Computed values

* 4H-silicon carbide, As replacing Si next to interstitial N, 4H polytype, charge +1, spin 1/2, on the quasi-cubic site of Si, about C1 symmetry, nucleus: C with 4 Si at 1.85 to 1.90 Å, 2.76 Å from the atom with the most spin: DD-PBE0 on HSE06 geometries A_iso(¹³C) 16.0 MHz, dipolar ¹³C hyperfine coupling constant T (A∥ = a_iso + 2T) 2.68 MHz, site spin magnetisation (Voronoi-cell integration) 0.025 electrons